First-principles data

Formula  Symmetry  System  Method  Remark  Highest-frequency Γ mode without LO–TO splitting [cm⁻¹]
NbPO5  P4/nmm  -0.8% biaxial strain in the (100) plane  GGA-PBEsol  without LO-TO splitting  1161
magnesium palladium hydride (Mg2PdH4)  I4/mmm  -  GGA-PBEsol  without LO-TO splitting  1903
SO3  P21/c  +2.25% biaxial strain in the (001) plane  HSE06+D3(BJ)  without LO-TO splitting  1561
ScAg3As2O8  C2/m  +1% uniaxial strain along [010]  GGA-PBEsol  without LO-TO splitting  817
Mn-In-Al compound MnInAl2  I4/mmm  -  HSE  without LO-TO splitting  235
manganese selenide (MnSe2)  P63/mmc  constrained to the VSe2 lattice  r2SCAN+rVV10  without LO-TO splitting  299
AuAl3As2Se2  P-4m2  -  GGA-PBEsol  without LO-TO splitting  384
GdSeF  P4/nmm  -  r²SCAN  without LO-TO splitting  311
Hf4PtZn  Cmmm  -  PET-OMAD-S (machine-learned potential)  without LO-TO splitting  167
Si7C  Pm  -  r²SCAN  without LO-TO splitting  699
Sc-Zr-Cu-Zn compound ScZrCuZn  P4mm  -  MACE-MPA-0 (machine-learned potential)  without LO-TO splitting  176
ordered ZnS0.25Se0.25Te0.5  Cm  [010] axis strained uniaxially by +3%  GGA-PBEsol  without LO-TO splitting  297
Cs2TeO4  I4/mmm  -  GGA-PBEsol  doubtful: it relaxed to a cell whose proportions differ from the given one's by over 8%; without LO-TO splitting  709
ordered Cs0.5K0.5Br  R-3m  -  r²SCAN  without LO-TO splitting  118
barium vanadium oxide (Ba5V4O15)  P-3m1  constrained to the Ba5Nb4O15 lattice  GGA-PBEsol  without LO-TO splitting  852
Ir7Ga  Fm-3m  -  HSE  without LO-TO splitting  220
L12 MnNi3  -  [001] axis strained uniaxially by +2%  MEAM (force field)  without LO-TO splitting  318
NaMgPO4  I-4  at 20 GPa  GGA-PBEsol  without LO-TO splitting  1106
potassium europium bismuth sulfide (K3EuBi2S6)  C2/m  -  MACE-MPA-0 (machine-learned potential)  without LO-TO splitting  221
Nb2GaC MAX phase  P63/mmc  +1.5% (0001) biaxial strain, out-of-plane dimension fixed  HSE  without LO-TO splitting  642
HfNi2Si2  I4/mmm  at 10 GPa  GGA-PBEsol  without LO-TO splitting  564
V3TiC2Ge2  P3m1  -  GGA-PBEsol  without LO-TO splitting  694
Nb-Ir compound NbIr3  Pm-3m  biaxially strained by +0.75% in the (001) plane  GGA-PBEsol  without LO-TO splitting  168
Ti2TaMoNb2C6  C2  -1.5% (001) biaxial strain, out-of-plane dimension fixed  PET-MAD-S 1.6 (machine-learned potential)  without LO-TO splitting  705